{"compound": "orthorhombic HfTa2ZrSi4 (hafnium tantalum zirconium silicide)", "space_group": "No. 25", "system": "neutral vacant hafnium site (Va_{Hf}), relative to the pure elements, supercell of 32 atoms", "method": "WC", "remark": "doubtful: it includes the strain energy of another functional's geometry", "energy of formation [eV]": 2.79}
{"compound": "beta-Si3N4(0001) surface", "space_group": "No. 176", "system": "thickness t = 4.4 Å", "method": "WC", "remark": "doubtful: it includes the strain energy of another functional's geometry", "E_surf [J/m^2]": 3.14, "experiment": "Si3N4 (phase not stated): mean surface energy = 1.8 J/m² (powder, clean, not oxidised)"}
{"compound": "3C-SiC", "space_group": "F-43m", "system": "In substituting for Si, 1 in 27", "method": "PBEsol+D3", "remark": "doubtful: it includes the strain energy of another functional's geometry", "substitution energy E_sub [eV]": 4.41}
{"compound": "AlB2-type YB2", "space_group": "No. 191", "system": "carbon at the boron position (C_{B}), 1-in-16 replacement", "method": "PW91", "remark": "doubtful: it includes the strain energy of another functional's geometry", "substitution energy E_sub [eV]": 0.56}
{"compound": "TiNbAlC", "space_group": "P63mc", "system": "(11-20) surface, 6.2 Å film", "method": "DFT-PBE", "DOS within ~0.2 eV of E_F [states/eV per atom]": 0.699}
{"compound": "monoclinic YLuTa2O8 (yttrium lutetium tantalum oxide)", "space_group": "No. 5", "system": "neutral lutetium antisite on the tantalum site (Lu_{Ta}) (site 1 of 2), cell size N_atoms = 24", "method": "LAK", "net spin magnetisation per cell [μB]": 2, "largest on-site spin moment [μB]": 0.527}
{"compound": "orthorhombic HfSnO4 (hafnium tin oxide)", "space_group": "No. 65", "method": "DFT-PBE", "atomic volume [A^3/atom]": 12.9}
{"compound": "trigonal Ge3C(11-20) surface", "space_group": "No. 156", "system": "thickness t = 5.4 Å", "method": "DFT-r2SCAN", "remark": "doubtful: it includes the strain energy of another functional's geometry", "E_surf [J/m^2]": 0.72}
{"compound": "Rh", "space_group": "Fm-3m", "system": "(001) surface, 3.8 Å film", "method": "DFT-PBE", "work function φ [eV]": 5.18, "experiment": "Rh (fcc, Fm-3m): work function = 4.8 eV (photoelectric)"}
{"compound": "2H-WTe2", "space_group": "P63/mmc", "system": "sheet, 4 layers", "method": "rev-vdW-DF2", "average nearest-neighbor distance [Å]": 2.742, "geometric thickness (center to center of the outermost atoms) [Å]": 24.82, "average spacing between adjacent layers [Å]": 7.058}
{"compound": "CdMg3O4", "space_group": "Cm", "system": "(010) surface, 6.7 Å film", "method": "DFT-PBE", "average nearest-neighbor distance [Å]": 1.961, "slab thickness between the outermost nuclei [Å]": 5.389, "min. internuclear distance [Å]": 1.905}
{"compound": "rhombohedral MgZn4S5 (magnesium zinc sulfide)", "space_group": "No. 160", "method": "DFT (LDA)", "elastic stiffness coefficient c13 [GPa]": 50.01, "elastic stiffness coefficient c33 [GPa]": 142.8, "elastic stiffness coefficient c44 [GPa]": 24.88}